- As2Se3 (No. 2), free holes: HSE06 + SOC Seebeck coefficient at 900 K (doping 1e+18 per cm³) 637 μV/K, Seebeck coefficient at 900 K (doping 1e+19 per cm³) 439 μV/K, Seebeck coefficient at 900 K (doping 1e+20 per cm³) 245 μV/K, Seebeck coefficient at 900 K (doping 1e+21 per cm³) 79 μV/K